Crystal; Symmetry; System; Method; Remark; Result; measured
Cs2NiPd2Se4; Fmmm; -; DFT (PBE); -; K0 16 GPa; -
(010) Ga₄PAs₃ surface; No. 8; t_film = 10.1 Å; MS2; -; electron affinity (EA) 4.21 eV; -
CaF2; Fm-3m; (110) surface, 9.4 Å film; HSE06@PBE; -; calculated band gap 7.63 eV; bulk CaF2 (Fm-3m): band gap 12.1 eV
Ca3Cu2O4Cl2; I4/mmm; (101) surface, 3.8 Å film; DFT (PBEsol); -; DOS within ~0.2 eV of EF 0.298 states/eV per atom; -
RuGeS; No. 31; -; PET-OMat-S (machine-learned potential); -; "modulus of rigidity (Hill average) 82.57 GPa; polycrystalline Young's modulus (Hill) 207.5 GPa; Poisson's ratio (Hill) 0.256"; -
Ta₂W₂S₃Te₃Se₂; No. 156; Bi_Ta (6-fold site), with 12.5% bismuth; vdW-DF-cx; doubtful: the cells may differ in a second way, such as a distortion that only some of them made, so their differences needn't come from the stated change; DOS within ~0.4 eV of EF 0.422 states/eV per atom; -
Al2NP; R3m; Ge substituting for P, 1 in 7; PBE+D3; doubtful: it includes the strain energy of another functional's geometry; ΔE_sub 2.15 eV; -
Hf₂SeTe₃; No. 156; Cl_Se, 1 of 4 replaced; PBE+D3(BJ); -; "lattice constant a 3.775 Å; lattice parameter c 13.49 Å; avg. dopant–NN distance (3 neighbors) 2.720 Å; change in cell volume per atom -0.381 %"; -
MgCu2-type Al₂Sr; -; -; LAK; -; DOS within ~0.4 eV of EF 0.462 states/eV per atom; -
(001) TiHfO₄ surface; No. 4; t_film = 10.2 Å; LDA+U; doubtful: it includes the strain energy of another functional's geometry; specific surface energy 3.21 J m⁻²; -
SnGe4Se2Te3; Cm; (010) surface, 6.2 Å film; DFT (PBEsol); -; "nearest-neighbor distance averaged over all atoms 2.618 Å; slab thickness between the outermost nuclei 4.382 Å; min. internuclear distance 2.345 Å"; -
In₄CuAg; No. 97; neutral V_Cu, 24 atoms per supercell; optB88-vdW; -; DOS within ~0.4 eV of EF 0.415 states/eV per atom; -
Hf₃S₄Se₂; -; Br_S (site 3 of 4) in a sheet, 1 of 12 replaced; HSE03; doubtful; total magnetic moment per cell 1 μB; -
Zr₂CS MAX phase; -; -; PET-OMat-S (machine-learned potential); -; heat of formation -1.40 eV per atom; -
Zr₄HfN₅; No. 12; neutral V_Zr (site 2 of 2), 30 atoms per supercell; vdW-DF-cx; -; DOS within ~0.4 eV of EF 0.275 states/eV per atom; -
Cr₂MoSi₆; No. 21; -; DFT (PBE); -; "lattice constant a 4.510 Å; b-axis lattice constant 7.765 Å; lattice parameter c 6.449 Å; D_calc 5.418 g/cm³; nearest-neighbor distance averaged over all atoms 2.485 Å; min. internuclear distance 2.459 Å"; -
SnGaAg₂; No. 187; -; DFT (PBE); -; V/N 20.5 Å³/atom; -
SiGeO4; C2221; -; DFT (PBE); doubtful: it includes the strain energy of another functional's geometry; E_mix (ref. SiO₂ and GeO₂, both P41212) 15.53 meV per atom; -
CeNi2SiGe; I4mm; -; PET-OMat-S (machine-learned potential); -; heat of formation -0.73 eV per atom; -
D022 Al₃Ti; -; -; DFT (PBE); -; "DOS within ~0.2 eV of EF 0.446 states/eV per atom; avg. Fermi velocity vF 4.546 10⁵ m/s"; -
MgCdSSe; No. 156; -; HSE06@PBE; -; calculated band gap 2.65 eV; -
(101̄0) wurtzite ZnTe surface; -; t_film = 7.4 Å; DFT (PBEsol); -; ionization energy 5.21 eV; ZnTe (F-43m): ionisation energy 5.79 eV
Sn₃Sc; No. 194; neutral V_Sc, 24-atom simulation cell, Sc-rich chemical potentials; MACE-MPA-0 (machine-learned potential); -; E_f 1.32 eV; -
Pt; No. 225; neutral V_Pt, relative to the pure elements, supercell of 27 atoms; MACE-MPA-0 (machine-learned potential); -; E_f 0.85 eV; Pt (fcc, Fm-3m): vacancy formation energy 1.51 eV
Mg₈Si₃Ge; No. 221; -; WC; doubtful: the gap is so narrow that the bands may be inverted; electron effective mass m* 0.21 m_0; -
(001) rock-salt PbTe surface; No. 225; t_film = 9.6 Å; DFT (PBEsol); -; "nearest-neighbor distance averaged over all atoms 3.126 Å; slab thickness between the outermost nuclei 6.358 Å; min. internuclear distance 3.073 Å"; -
Al₂Ga₃ScN₆; No. 156; -; DFT-LDA; -; "lattice constant a 3.179 Å; lattice parameter c 15.44 Å"; -
GeTiO₃; -; two-dimensional crystal; DFT (PBEsol); -; heat of formation -2.35 eV per atom; -
HAlO₂; No. 205; N_O, 1 of 16 replaced; DFT (PBEsol); -; ΔE_sub 5.40 eV; -
Pd₂InCu₃Ag₃Co₃; No. 156; -; DFT (PBE); doubtful: it includes the strain energy of another functional's geometry; heat of formation 0.24 eV per atom; -
WS2; P63/mmc; sheet, 2 layers; optB88-vdW; -; energy of cleavage 0.44 J m⁻²; -
SnPbCs₂Cl₆; No. 225; -; PET-MAD-S 1.6 (machine-learned potential); -; heat of formation -1.72 eV per atom; -